Simulation summary

| Crystal | Space group | Case | Theory | Remark | Gallium-69 contact hyperfine constant [MHz] | ⁶⁹Ga anisotropic hyperfine parameter b (A∥ = a + 2b) [MHz] |
|---|---|---|---|---|---|---|
| wurtzite GaN | P63mc | interstitial Rh, charge +1, spin 1, about C3v symmetry, nucleus: Ga with 4 N at 1.92 to 2.02 Å and 1 Rh at 2.60 Å, 2.6 Å from the atom with the most spin, mean of 3 alike | HSE06 | the isotropic part lacks core polarization | -6.47 | -0.47 |